Task: estimate the DFT-HSE06 result for Cd2HfZrN4 in P2/m.
Answer: volume 13 Å³/atom